DFT results

## silicon–iodine neutral-atom pair in isolation, lowest electronic state found, interaction energy divided by the bare nuclear Coulomb repulsion
scalar-relativistic r²SCAN results
remark: not checked against measurements
screening function at an interatomic distance of 2 Å: -0.000239
screening function at an interatomic distance of 2.2 Å: -0.000595

## zinc–bismuth neutral-atom pair in isolation, lowest electronic state found, interaction energy divided by the bare nuclear Coulomb repulsion
scalar-relativistic r²SCAN results
remark: not checked against measurements; lacks spin-orbit coupling, which matters here
screening function at an interatomic distance of 1.8 Å: 0.000301
screening function at an interatomic distance of 2 Å: 0.000127
screening function at an interatomic distance of 2.2 Å: 4.67e-05
screening function at an interatomic distance of 2.4 Å: 8.05e-06
screening function at an interatomic distance of 2.6 Å: -1.67e-05
screening function at an interatomic distance of 2.8 Å: -2.54e-05